Computed values

Within r2SCAN, an ultrathin sheet of Ge9S9AsSe8 (closely spaced impurity pair) is found to have a lattice constant a of 20.95 Å, a lattice parameter b of 21.89 Å, a height difference Δz between the highest and lowest atoms of 3.347 Å and a minimum distance between the two arsenic atoms of 2.500 Å.
Within PBEsol, Au substituting for Cu in CuIn5 (I4/mcm) (1 in 4) is found to have a lattice constant a of 6.933 Å, a unit-cell parameter c of 11.54 Å, an average distance from the dopant site to its 10 nearest neighbors of 2.963 Å and a change in average atomic volume of 1.351 %.
Within r2SCAN, Fe3Pt4Ni5 (P-4m2) is found to have a lattice constant a of 3.746 Å and a unit-cell parameter c of 10.88 Å.
The point defect Sb_Sn in ordered Si0.5Ge0.4Sn0.1 (C2) (with 16.7% antimony) was studied in r2SCAN (remark: doubtful: the k-mesh, or the interpolation on it, may be too coarse), where its lattice constant a equals 12.52 Å, its lattice parameter b equals 5.643 Å and its unit-cell parameter c equals 8.879 Å.
Within r2SCAN, the point defect Ga_Zn (9-fold site) in LaRh2Zn5 (Immm) (1 out of 20) is found to have a lattice constant a of 3.998 Å, a lattice parameter b of 7.484 Å, a unit-cell parameter c of 9.316 Å, an average distance from the dopant site to its 9 nearest neighbors of 2.753 Å and a change in average atomic volume of 0.120 %.
Er substituting for Si in alpha-quartz SiO2 (P3221) (1 in 9) was studied in PBEsol, where its lattice constant a equals 5.228 Å, its unit-cell parameter c equals 5.532 Å, its average distance from the dopant site to its 4 nearest neighbors equals 2.043 Å and its change in average atomic volume equals 8.323 %.
The point defect Cu_Ag in AgInSe2 (R-3m) (1 out of 7) was studied in PBEsol, where its lattice constant a equals 3.932 Å, its unit-cell parameter c equals 19.16 Å, its average distance from the dopant site to its 6 nearest neighbors equals 2.662 Å and its change in average atomic volume equals -1.345 %.
Within r2SCAN, SrLaPd2As2 (P-3m1) is found to have a lattice constant a of 4.345 Å, a unit-cell parameter c of 8.475 Å, a density of 7.061 g/cm^3, an avg. NN distance rNN of 2.764 Å and a min. internuclear distance of 2.509 Å.
The point defect Ag_W in WAlO4 (C2/m) (1 out of 8) was studied in HSE06, where its lattice constant a equals 9.150 Å, its lattice parameter b equals 5.780 Å, its unit-cell parameter c equals 4.582 Å, its average distance from the dopant site to its 6 nearest neighbors equals 2.188 Å and its change in average atomic volume equals 2.496 %.
Ru substituting for Ag in AgAlO2 (Pna21) (1 in 8) was studied in r2SCAN, where its lattice constant a equals 5.373 Å, its lattice parameter b equals 6.948 Å, its unit-cell parameter c equals 5.439 Å, its average distance from the dopant site to its 4 nearest neighbors equals 2.338 Å and its change in average atomic volume equals -0.308 %.
Within PBEsol, CrCu7 (Fm-3m) is found to have a lattice constant a of 7.213 Å.
Within r2SCAN, Hf3Ta2Ga3 (P-31m) is found to have a lattice constant a of 7.878 Å and a unit-cell parameter c of 5.432 Å.
The point defect Sn_Si (site 3 of 3) in Y2Ir3GaSi4 (C222) (1 out of 12) was studied in r2SCAN, where its lattice constant a equals 5.883 Å, its lattice parameter b equals 5.848 Å, its unit-cell parameter c equals 10.05 Å, its average distance from the dopant site to its 5 nearest neighbors equals 2.704 Å and its change in average atomic volume equals 2.719 %.
Within PBEsol, YIrO5 (C2/c) is found to have a lattice constant a of 8.896 Å, a lattice parameter b of 6.436 Å and a unit-cell parameter c of 7.343 Å.
Ba2TiMoO6 (Fm-3m) was studied in r2SCAN, where its lattice constant a equals 8.035 Å.
Within PBEsol, InSn2Sb (I-42d) is found to have a lattice constant a of 6.537 Å, a unit-cell parameter c of 13.07 Å, a density of 5.637 g/cm^3, an avg. NN distance rNN of 2.816 Å and a min. internuclear distance of 2.802 Å.
The point defect B_N in Zr3InN2 (P63/mmc) (1 out of 12) was studied in r2SCAN, where its lattice constant a equals 3.294 Å, its unit-cell parameter c equals 20.20 Å, its average distance from the dopant site to its 6 nearest neighbors equals 2.333 Å and its change in average atomic volume equals 1.325 %.
Within r2SCAN, the point defect K_Sr in Sr2Ca2Au (C2/m) (1 out of 12) (remark: doubtful: the cells may differ in a second way, such as a distortion that only some of them made, so their differences needn't come from the stated change) is found to have a lattice constant a of 8.468 Å, a lattice parameter b of 13.87 Å, a unit-cell parameter c of 8.067 Å, a ⟨dNN⟩ at the dopant site of 3.315 Å and a change in average atomic volume of 1.031 %.
Zn6InGa8 (R-3) was studied in PBEsol, where its lattice constant a equals 8.010 Å, its unit-cell parameter c equals 14.10 Å, its density equals 6.770 g/cm^3, its avg. NN distance rNN equals 2.646 Å and its min. internuclear distance equals 2.611 Å.
RuNiCuAl3 (P3m1) was studied in r2SCAN, where its lattice constant a equals 4.135 Å and its unit-cell parameter c equals 5.130 Å.
Within r2SCAN, Pt2NiCu5 (P-4m2) is found to have a lattice constant a of 3.681 Å and a unit-cell parameter c of 14.60 Å.
Ca3Au4Zn2In2 (P-3m1) was studied in PBEsol, where its lattice constant a equals 4.586 Å and its unit-cell parameter c equals 13.45 Å.
Within r2SCAN, Ti5Pt4Pd (P4/mmm) is found to have a lattice constant a of 2.806 Å and a unit-cell parameter c of 19.39 Å.
The point defect P_Al in corundum (Al2O3) (1 out of 16) was studied in HSE06, where its lattice constant a equals 4.763 Å, its unit-cell parameter c equals 13.22 Å, its average distance from the dopant site to its 6 nearest neighbors equals 2.084 Å and its change in average atomic volume equals 2.244 %.